Computed values

| Compound | Space group | System | Functional | Remark | Result |
|---|---|---|---|---|---|
| the reaction N2H4* → NH2NH* + H* on Ru(0001) precovered with 1.9 (Cp) per nm² | - | 1.59 nm² cell | r2SCAN+rVV10//rev-vdW-DF2 | the same calculation in rev-vdW-DF2 missed its lab check on clean surfaces' barriers | reaction barrier measured from the adsorbed reactant 0.88 eV; ETS − E(separately adsorbed products) 1.78 eV |
| interstitial F at the coherent interface of C54 TiSi2(001) with O-terminated α-quartz SiO2(0001) | - | interfacial area of 0.59 nm² per solute, 1:1 surface-cell matching, rotated 0.1°, strains of -2.9% and -3.4% applied to SiO2, a the shortest and c the longest lattice axis | RPBE | not checked against measurements; an idealized interface, with no sites tried inside the SiO2 | E_seg at the most stable site, relative to a bulk TiSi2 interstitial site (negative = bound) -3.69 eV |
| an extra Sc atom in amorphous SiO2 | - | charge +3, Fermi level at mid-gap, mean over cells' lowest sites | HSE06 on r2SCAN geometries | not checked against measurements; a learned potential made the glass | solution energy relative to a free Sc atom -2.74 eV |
| one Ag atom on suspended single-layer 1T-PtS2 with a closest-spaced pair of V_S, one per face | - | - | r2SCAN+rVV10 | not checked against measurements; the empty opening is metastable | penetration barrier through the sheet from the landing site 1.85 eV |
| scission of the Si-N bond of Si(NHSiH3)2(NH2)-NH2 (a Si3N4 model cluster) by HF2⁻ in aqueous solution | - | 3 additional explicit water molecules, 1 M etchant, associative mechanism | B3LYP-D4/C-PCM | this method missed its lab check; ωB97M-V's Si-N barriers are far below those from measured etch rates | Gibbs free energy increase at 25 °C between the two points that define the ωB97M-V barrier 38.3 kJ/mol |
| monoclinic HfO2 | P21/c | vanadium (V, which isn't a vacancy) on Hf's site, in its lowest form at each charge | HSE | not checked against measurements | relaxation volume (charge state -1, electron reservoir at the VBM) -2.9 Å^3; relaxation volume at charge -1, Fermi level at the bottom of the conduction band -3.0 Å^3 |
| Co | No. 194 | cleavage along a (0001) plane decorated with H interstitials, Γ_H = 6.37 nm⁻² (1 per 3 primitive 2D cells), cell charge q = 0, cleaved between atomic planes spaced by 1.98 Å | r2SCAN+rVV10 on rescaled PBEsol geometries | - | change in relaxed ideal work of fracture per H atom (energy at the new surface minus that in the bulk, negative if embrittling) -0.72 eV; change in relaxed work of separation ΔW_sep/W_sep,0 relative to the pure crystal -14.3 % |
| neutral Ti atom interacting with a neutral Kr atom in vacuum | - | lowest electronic state found, relative to the separated-atom limit | scalar-relativistic Hartree-Fock | not checked against measurements | interaction energy at a separation of 0.6 Å 788.0 eV; interaction energy at a separation of 0.7 Å 492.5 eV; interaction energy at a separation of 0.8 Å 317.8 eV; interaction energy at a separation of 0.9 Å 206.3 eV; interaction energy at a separation of 1 Å 136.1 eV; interaction energy at a separation of 1.1 Å 91.87 eV |
| non-crystalline InGaZnO4 formed by cooling at 270 kelvin per picosecond | - | O atom (bonded to 2 In, 1 Ga and 1 Zn at 1.94 to 2.24 Å), non-defective cell, melt-quench realization 3 | r²SCAN | such values missed their lab check; a learned potential made the glass | NQCC C_Q for ¹⁷O -1.57 MHz; asymmetry parameter η of the electric field gradient tensor 0.88 |
| C2H2 on the (110) surface of molybdenum | - | - | rev-vdW-DF2 | this method missed its lab check on binding energies | harmonic ΔG_ads at 200 °C, 10 Pa -2.88 eV; harmonic ΔG_ads at 300 °C, 10 Pa -2.63 eV; harmonic ΔG_ads at 400 °C, 10 Pa -2.37 eV |
| hexagonal SiC (4H, P6₃mc) with 1.3×10²¹ Bi atoms/cm³ occupying 2.78% of the C positions | - | ordered neutral h-site dopants, 4 Si neighbors, undoped-host lattice (r2SCAN), site sym. 3m, w/o SOC | r²SCAN | not checked against measurements; another form is close in energy, and other methods may prefer it; the valence band edge is ill-defined | shift of the lowest majority-spin VBM-derived level upon doping -0.248 eV; spectral weight carried by the lowest level split from the top of the valence band, for majority spin 68 %; ΔE on doping, 2nd-lowest split VBM level (majority spin) 0.921 eV; spectral weight of the next-to-lowest majority-spin level formed by the splitting of the top of the valence band 25 % |
| bond scission of adsorbed CH3OH that gives CH2OH* and H* on rhodium (111) | - | - | r2SCAN+rVV10//rev-vdW-DF2 | the same calculation in rev-vdW-DF2 missed its lab check; the slab's lower magnetic state isn't used | reaction barrier measured from the adsorbed reactant 0.65 eV; transition-state energy relative to the gas-phase reactant -0.18 eV |
| SiBr3CH3 on the (110) surface of tungsten | - | - | r2SCAN+rVV10//rev-vdW-DF2 | the same calculation in rev-vdW-DF2 missed its lab check | adsorption energy E_ads (negative = bound) -1.09 eV; reaction energy of formation from gaseous CH4, SiH4, HBr and H2 -3.44 eV |
| dissociation of CrO(OH)⁺ into CrO and OH⁺ in the gas phase | - | - | ωB97M-V//ωB97X-D3(BJ) | not checked against measurements | 0 K dissociation energy 8.76 eV |
| wurtzite AlN with 33.3% Y on the cation sublattice | - | cell relaxed to zero stress, single Al32Y16N48 SQS, all units switched together via the layered hexagonal phase | r2SCAN+rVV10 | - | volume per cation at the transition state 24.44 Å^3; c/a at the transition state 1.295; calculated energy gap (at the transition state) 1.86 eV |
| gas-phase dissociative ionization e⁻ + thd → (CH3)3CC(O)CHCO + tBu⁺ + 2 e⁻ | - | parent molecule: the neutral radical of the 2,2,6,6-tetramethyl-3,5-heptanedionato ligand | ωB97M-V//ωB97X-D3(BJ) | not checked against measurements | thermochemical threshold at 0 K 7.48 eV |
| interfacial Ag in the Cu(111)/two-layer graphene coincidence supercell | - | substituting on the most compressed Cu site, one solute atom per 0.66 nm², matched at 12:13 surface cells, rotated by 16.1°, graphene strained by -1.5% and -1.5% | r2SCAN+rVV10 | not checked against measurements; an idealized interface, with no sites tried inside the graphene | E_seg vs. substitutional solute in bulk Cu (E_seg < 0: segregation favored) 0.02 eV |
| beta-SiC | - | strontium on the silicon site (Sr_Si), charge state +2, 2 unpaired electrons | GGA-PBEsol | its small supercell probably lowers the symmetry; from a small supercell, whose images affect the defect strongly | Sr self-force constant along the softest principal axis 9.6 eV/Å²; intermediate principal value of the onsite force-constant tensor Φii of the strontium atom 10.1 eV/Å²; on-site IFC of Sr (stiffest axis) 13.3 eV/Å² |
| loss of one H atom from adsorbed CH3O to the Al/Sc-terminated Al3Sc(111) surface, leaving HCHO* and H* | - | - | rev-vdW-DF2 | not checked against measurements | energy of reaction with all species adsorbed separately 0.29 eV |
| WC | P-6m2 | interstitial Cu | RPBE on r2SCAN geometries | not checked against measurements | E_sol(Cu) vs. bulk Cu 6.44 eV |
| diamond cubic Si | - | vacancy–aluminum complex (V_Si–Al_Si), charge -2, spin 1/2, about C2h symmetry, nucleus: Si with 4 Si at 2.34 to 2.37 Å, 2.36 Å from the atom with the most spin, mean of 4 alike | DD-PBE0 on HSE06 geometries | - | atomic spin population (Voronoi partitioning) 0.020 electrons |
| α-In2Se3-type In2S3 bilayer with AbBcA BaCcB stacking and the fourfold-coordinated cations of both layers away from the interface | - | stacking listed bottom to top, anions in uppercase, symmetric dual-gate doping, electronic temperature 300 K, fixed atomic positions | rev-vdW-DF2 with spin-orbit coupling | not checked against measurements; rough if the carriers fill a light pocket | EF relative to the VBM (ps = 3×10¹³ cm⁻²) 33 meV; EF relative to the VBM (ps = 1×10¹³ cm⁻²) 64 meV; EF relative to the VBM (ps = 0.3×10¹³ cm⁻²) 96 meV; EF relative to the CBM (ns = 0.3×10¹³ cm⁻²) 34 meV; EF relative to the CBM (ns = 1×10¹³ cm⁻²) 102 meV; EF relative to the CBM (ns = 3×10¹³ cm⁻²) 282 meV |
| initially bare anatase TiO2(101), after replacing 3.4 O per nm² by 2 F each | - | 1.16 nm² cell | r2SCAN+rVV10 | - | mean net atomic charge (Bader) of added F with 1 Ti neighbours -0.58 e; mean F-Ti bond length for added F bonded to 1 Ti 1.752 angstrom |
| the reaction CHOH* → COH* + H* on Si-terminated tetragonal MoSi2(112) | - | - | harmonic transition-state theory on r2SCAN+rVV10//rev-vdW-DF2 | the same calculation in rev-vdW-DF2 missed its lab check on barriers; the surface itself rearranges | log10 of the rate constant of the forward reaction in s⁻¹ at 200 °C 1.4; log10 of the rate constant of the forward reaction in s⁻¹ at 300 °C 3.5; log10 of the rate constant of the forward reaction in s⁻¹ at 400 °C 5.0 |
| bare NiSi(010), in the setting Pnma, whose b is the shortest axis | - | C atom (bonded to 3 H and Si; one of 3 alike) of intact adsorbed SiHMe3, coverage 0.89 per nm² | PBEsol ΔSCF on r2SCAN+rVV10 geometries | not checked against measurements; the thin slab distorts; the surface is metastable, as it has a lower form; the hole is probably overscreened in this small cell | core-level C 1s binding-energy shift (relative to C bonded to 3 H and Si in gaseous SiHMe3, after adding the adsorbate-free surface's work function) -0.76 eV |
| surface step CHCHCHCHCHCHCCH* + O* → CHCHCHCHCHCHCC* + OH* on the (111) face of copper | - | - | rev-vdW-DF2 | close to its periodic image, so may depend on the cell's size | dTS(C-H), breaking bond 1.32 angstrom; d(H–O) at the transition state for the incipient bond 1.34 angstrom; modulus of the imaginary harmonic frequency of the transition structure on a rigid slab 1354 cm⁻¹; q_ads(TS), net Bader charge -1.69 e; ΔE_ZPE‡ for the forward reaction -0.14 eV |
| an isolated pair of neutral Rh atoms | - | lowest electronic state found, relative to the separate atoms | scalar-relativistic CCSD(T) | not checked against measurements | interaction energy at a separation of 1 Å 192.2 eV; interaction energy at a separation of 1.1 Å 116.3 eV; interaction energy at a separation of 1.2 Å 70.53 eV; interaction energy at a separation of 1.3 Å 42.56 eV; interaction energy at a separation of 1.4 Å 25.21 eV; interaction energy at a separation of 1.5 Å 14.11 eV |
| amorphous oxide of In and Zn in the atomic ratio 1:3 | - | O atom (bonded to 2 In and 2 Zn; 2.72 Å from the defect) at interstitial H (charge -1; as H on metal; nearest metals Zn at 1.7 Å, Zn at 1.7 Å, In at 2.6 Å, Zn at 2.8 Å and Zn at 3.0 Å) | r²SCAN | such values missed their lab check; a learned potential made the glass; usually not the lowest form at this charge; includes a lasting rearrangement of the glass | NQCC C_Q for ¹⁷O 3.16 MHz; asymmetry parameter η of the electric field gradient tensor 0.44 |
| wurtzite Ga0.75Sc0.25N with 2.08% Gd on the cation sublattice | - | stress-free, Ga35Sc12GdN48 SQS supercell, one configuration | HSE | not checked against measurements | piezoelectrically stiffened longitudinal sound velocity along the c axis 7.25 km s⁻¹ |
| an extra H atom in amorphous Cu50Zr50 | - | mean over cells, without zero-point energy | r²SCAN | this method missed its lab check on diffusion barriers; for H in metallic glasses such barriers are mostly above the measured ones; a learned potential made the glass | activation energy for permeation per atom relative to H2 gas -0.34 eV; Ea for diffusion 0.61 eV |
| the aqueous equilibrium [MoO2F2(H2O)2] ⇌ [MoO2F2(OH)]⁻ + H2O + H⁺ | - | - | r2SCAN-D4/SMD//B3LYP-D4 with no outer waters and a literature proton hydration energy | the same calculation in ωB97M-V/SMD missed its lab check; the method's mean absolute error on like measurements is 4.0 log units | acid dissociation exponent at 25 °C 1.2 |
| 5:1:3 amorphous In-Ga-Zn oxide (In:Ga:Zn atomic ratio) | - | - | DD-RSH-CAM (Thomas-Fermi range) | a learned potential made the glass; this method's gaps are too wide, to judge by measurements; larger cells give narrower gaps | calculated energy gap including band-tail states 3.64 eV |